transition-state theory on optB88-vdW//r²SCAN+rVV10 run on a-SiO₂ with a surface OH coverage of 4.1 per nm², WF6 adsorbed, supercell area of 1.45 nm² (remark: not checked against measurements; one patch of a glass that a learned potential made; the slab has a lower form) finished: Arrhenius Ea for molecular desorption at 250 °C = 0.54 eV, log10(k_des/s⁻¹) for molecular desorption at 150 °C = 9.2, log10(k_des/s⁻¹) for molecular desorption at 250 °C = 10.4, log10(k_des/s⁻¹) for molecular desorption at 350 °C = 11.3, log10(k_des/s⁻¹) for molecular desorption at 450 °C = 11.8